According to r2SCAN meta-GGA, the (100) surface of SrPd2GaSn in P4/nmm (9.2 Å film) has a density of states within about 0.2 eV of the Fermi level of 0.569 states/eV per atom.
According to HSE06 hybrid DFT, the (010) facet of AgLaCaSe3 in No. 11 (8.3 Å film) has a theoretical band gap of 3.0 eV.
At the r²SCAN+D3(BJ)-ATM+SOC level, Ti6Ir7Al16 in Fm-3m shows an energy of formation of -0.8 eV/atom.
At the r2SCAN meta-GGA level, V substituting for Cu in Cu in Fm-3m (1 in 27) shows a density of states within about 0.4 eV of the Fermi level of 0.363 states/eV per atom, a spin polarisation near the Fermi level of 14.57 %, a net spin moment of the cell of 2.844 μB and a largest spin moment on one atom of 2.125 μB.
At the r2SCAN meta-GGA level, the point defect Pb(Mg) in AgMgSr2 in No. 225 (1 in 8) shows a lattice constant a of 8.085 Å, a mean distance from the doped site to its 8 nearest neighbours of 3.419 Å and a change in volume per atom of -0.185 %.
According to GGA-PBEsol, the (110) facet of RhTiAs in No. 216 (6.2 Å film) has a surface energy of 1.9 J/m2.
At the PET-OMAD-S (machine-learned potential) level, the neutral point defect V(Ta) in TaHfSe4 in No. 164 (36-atom cell, from the pure elements) (remark: doubtful: it includes the strain energy of another functional's geometry) shows a defect formation energy of 3.3 eV.
According to HSEsol, the (110) facet of Hg2SeTe in No. 122 (4.5 Å film) has an ionization energy of 5.7 eV.
At the r2SCAN meta-GGA level, Mn substituting for Zn (site 2 of 3) in Cd3HgZn3Te7 in Cm (1 in 9) shows a net spin moment of the cell of 5 μB and a largest spin moment on one atom of 4.492 μB.
According to optPBE-vdW, the neutral point defect V(Cu) (next to 8 Au and 6 Cu) in AlCu4Au5 in No. 123 (40-atom cell) has a density of states within about 0.4 eV of the Fermi level of 0.290 states/eV per atom.
According to HSE06 hybrid DFT, a neutral Au vacancy (next to 2 Sb and 4 Sn) in Au3SnSb2 in I4/mmm (30-atom cell, from the pure elements) (remark: doubtful: it includes the strain energy of another functional's geometry) has a defect formation energy of 1.2 eV.
According to GGA-PBEsol, AlBiO3 in No. 54 has an energy of formation of -2.2 eV/atom.
According to rVV10, Pt3TeS2Se3 in No. 8 has a volume of 22 Å³/atom.
According to HSE06 hybrid DFT, the (001) surface of Sc2MoO6 in P42/mnm (13.9 Å film) has a theoretical smallest direct gap of 3.108 eV.
At the HISS level, the (11-20) surface of Co3Al4 in R3m (6.8 Å film) shows a net moment of 0.7 μB/atom.
Experimentally, La2Si2O7 (phase not stated) has a refractive index of 1.762 (at 589 nm, greatest principal value). At the GGA-PBEsol level, lanthanum disilicate in No. 12 shows a mean electronic relative permittivity of 3.399 and a long-wavelength refractive index (mean over directions) of 1.844.
According to DFT-LDA, Si3C2 in No. 44 has a density of states within about 0.4 eV of the Fermi level of 0.091 states/eV per atom.
According to r²SCAN+rVV10, a sheet of Cu2MoBr6 in R-3 (1 layer) has a net moment of 0.2 μB/atom.
At the HSE06 hybrid DFT level, the neutral point defect Ca(Mg) (site 1 of 2) in YMg4Ca5 in No. 123 (40-atom cell, from the pure elements) (remark: doubtful: it includes the strain energy of another functional's geometry) shows a defect formation energy of 0.5 eV.
At the sX-LDA level, the (010) facet of HgCd2SSe2 in No. 36 (11.0 Å film) (remark: doubtful: it includes the strain energy of another functional's geometry) shows a surface energy of 0.4 J/m2.
At the r²SCAN+D3(BJ) level, the point defect N(O) (site 4 of 4) in Ti2MgO4 in No. 160 (1 in 16) (remark: doubtful: it includes the strain energy of another functional's geometry) shows a substitution energy of 2.3 eV.
According to r²SCAN+rVV10, FeNaFr2Cl6 in No. 225 (remark: doubtful: it includes the strain energy of another functional's geometry) has an energy of formation of -1.9 eV/atom.
At the PET-OMat-S (machine-learned potential) level, the (101) facet of ZnFeTa4 in No. 124 (7.8 Å film) shows a surface energy of 2.3 J/m2.
At the rVV10 level, the point defect Pb(Sb) (next to 6 Te) in GeSb4STe6 in No. 164 (1 in 12) shows a substitution energy of -0.2 eV.